First-principles data

Q: What does hybrid DFT (HSE06) give for tetragonal SnCu$_2$Br$_2$F$_4$ [I4/mmm]?
A: The calculated band gap E$_g$ is 0.37 eV.